First-principles data

compound; case; method; remark; distance from the As atom to its nearest neighbour, S (charge +3) [Å]
galena (lead sulfide); interstitial As; DD-RSH-CAM; the guest may have taken a host atom's site; 2.22